DFT results

- atomic Cl adsorbed on GaAs(100)-(2×2), ending in As dimers with one H each, coverage 0.78 per nm²: r2SCAN+rVV10 (remark: a bond of the surface opens) deformation energy of the surface 2.75 eV, interaction energy of the deformed adsorbate and surface -4.92 eV, nonlocal dispersion term of the adsorption energy -0.09 eV, zero-point energy change on adsorption 0.03 eV, highest harmonic wavenumber of the adsorbate 214 cm-1
- SiMe3Cl adsorbed on Si(111), with one Cl on each top Si atom, coverage 0.87 per nm², intact: r2SCAN+rVV10 shortest nonbonded distance from adsorbate H to surface Cl 2.90 Å